Calculated properties

[hybrid DFT (HSE06)] 3C-silicon carbide, Ga-for-Si substitution (Ga(Si)), net charge -1 e: Ga–C distance to the 4 nearest C neighbors = 1.99 Å, Ga–C bond-stretching stiffness for each of the 4 C atoms closest to Ga = 8.6 eV/Å²